Simulation summary

r2SCAN+rVV10 predicts that NbWAu8 [Cmmm, No. 65] has a density of states within about 0.2 eV of the Fermi energy of 0.423 states/eV per atom.
HSE gives Sr2AuIn3 [Cm, No. 8] a density of states within about 0.2 eV of the Fermi energy of 0.374 states/eV per atom.
rSCAN predicts that BaAu2Ga2 [I4/mmm, No. 139] (+2.25% uniaxial strain along [001]) has a density of states within about 0.2 eV of the Fermi energy of 0.530 states/eV per atom.
r2SCAN+D4 gives Au2In2Sb [P-3m1] (-4.5% uniaxial strain along [11-20]) a density of states within about 0.2 eV of the Fermi energy of 0.372 states/eV per atom.
HSE gives HfZrCoNi [Amm2, No. 38] a density of states within about 0.2 eV of the Fermi energy of 0.618 states/eV per atom and an avg. Fermi velocity vF of 3.522 10⁵ m/s.
HISS gives La2GaSi2 [P4/mbm] (remark: doubtful: the k-mesh, or the interpolation on it, may be too coarse) a density of states within about 0.2 eV of the Fermi energy of 0.399 states/eV per atom.
TPSS gives Si4GeSn3 [Cmm2, No. 35] (+4.5% biaxial strain in the (001) plane, other dimensions held) a density of states within about 0.2 eV of the Fermi energy of 0.040 states/eV per atom.
HSE06+D3(BJ) gives 1T-VSe2 [P-3m1, No. 164] (-1% uniaxial strain along [0001]) a density of states within about 0.2 eV of the Fermi energy of 0.200 states/eV per atom, a spin polarisation near the Fermi level of 78.79 %, a maximum spin magnetic moment on a single atom of 1.284 Bohr magnetons, a total energy per atom referenced to zero strain of 0.280 meV/atom and an axial stress under uniaxial loading (tensile positive) of -0.496 GPa.
GGA-PBEsol gives Co3ZnC [Pm-3m, No. 221] a density of states within about 0.2 eV of the Fermi energy of 0.793 states/eV per atom, a spin polarisation near the Fermi level of -50.70 % and a maximum spin magnetic moment on a single atom of 0.364 Bohr magnetons.
TASK predicts that TiCr5 [C2/m] (-2.4% biaxial strain in the (010) plane) has a density of states within about 0.2 eV of the Fermi energy of 0.599 states/eV per atom.
rSCAN gives Nb4B2SnSb [P-6m2, No. 187] (on the lattice of Nb4B2SnAs) a density of states within about 0.2 eV of the Fermi energy of 0.291 states/eV per atom.
LDA predicts that TiPt2Ni [P4/mmm, No. 123] (on the lattice of ZrPt2Ni) has a density of states within about 0.2 eV of the Fermi energy of 0.464 states/eV per atom, an avg. Fermi velocity vF of 2.215 10⁵ m/s and a maximum spin magnetic moment on a single atom of 0.000 Bohr magnetons.
r²SCAN predicts that D022 WNi3 has a density of states within about 0.2 eV of the Fermi energy of 0.645 states/eV per atom, an avg. Fermi velocity vF of 3.269 10⁵ m/s, a directionally averaged bare plasma frequency of 4.312 eV, a basal-plane Drude plasma energy ħω_p of 4.954 eV, a c-axis Drude plasma frequency of 2.586 eV and a mean ρ0 × λ over crystal directions of 9.898 10⁻¹⁶ Ω m².
LDA predicts that Ni3Ga [Pm-3m] has a density of states within about 0.2 eV of the Fermi energy of 1.088 states/eV per atom, an avg. Fermi velocity vF of 2.167 10⁵ m/s, a spin polarisation near the Fermi level of -25.47 % and a maximum spin magnetic moment on a single atom of 0.216 Bohr magnetons.
WC predicts that SrTiPt2In [I-4m2, No. 119] (on the lattice of SrTiPt2Al) has a density of states within about 0.2 eV of the Fermi energy of 1.006 states/eV per atom.
GGA-PBEsol predicts that ZrTi3Si4 [Pm, No. 6] has a density of states within about 0.2 eV of the Fermi energy of 0.301 states/eV per atom, a VRH shear modulus G of 101.1 GPa, a Young's modulus (Voigt–Reuss–Hill average) of 248.8 GPa, a νH of 0.230, a longitudinal sound speed in the polycrystalline material of 7.815 km/s and a S-wave velocity of the polycrystalline material of 4.627 km/s.
HLE17 predicts that Ti2SnS3Se3 [P3m1, No. 156] has a density of states within about 0.2 eV of the Fermi energy of 0.162 states/eV per atom.
r²SCAN gives MoNi2Ru [P4/mmm] a density of states within about 0.2 eV of the Fermi energy of 1.518 states/eV per atom, an avg. Fermi velocity vF of 2.676 10⁵ m/s, a directionally averaged bare plasma frequency of 6.415 eV, a basal-plane Drude plasma energy ħω_p of 6.731 eV, a c-axis Drude plasma frequency of 5.733 eV and a mean ρ0 × λ over crystal directions of 5.107 10⁻¹⁶ Ω m².
optB88-vdW gives In2GaNAs2 [Imm2] a density of states within about 0.2 eV of the Fermi energy of 0.101 states/eV per atom.
GGA-PBEsol predicts that WTi2SiC4 [P3m1, No. 156] has a density of states within about 0.2 eV of the Fermi energy of 0.322 states/eV per atom, a VRH shear modulus G of 59.13 GPa, a Young's modulus (Voigt–Reuss–Hill average) of 161.5 GPa, a stiffness matrix element C11 of 297.7 GPa, a stiffness matrix element C12 of 151.8 GPa and a stiffness matrix element C13 of 151.2 GPa.
WC gives LaAl3 [Pm-3m, No. 221] (remark: doubtful) a density of states within about 0.2 eV of the Fermi energy of 0.490 states/eV per atom and an avg. Fermi velocity vF of 5.630 10⁵ m/s.
r²SCAN gives MgLaCo2P2 [P-3m1, No. 164] a density of states within about 0.2 eV of the Fermi energy of 0.547 states/eV per atom.
PBEsol+U+SOC predicts that ScZrTi2P2 [I4mm, No. 107] has a density of states within about 0.2 eV of the Fermi energy of 0.721 states/eV per atom.
mBEEF gives LaScSe2 [R3m, No. 160] a density of states within about 0.2 eV of the Fermi energy of 0.379 states/eV per atom and an avg. Fermi velocity vF of 3.005 10⁵ m/s.